compound  symmetry  theory  result
PdHfTe2  P3m1  r2SCAN+rVV10  formation energy -0.81 eV per atom
ZnTe  Cmcm  r2SCAN+rVV10, from the optical spectrum  plasma energy of the free electrons 3.86 eV